r2SCAN run on intermetallic Ba₃Au₄In₄ in Immm, No. 71 finished: volume per atom = 29.1 Å3/atom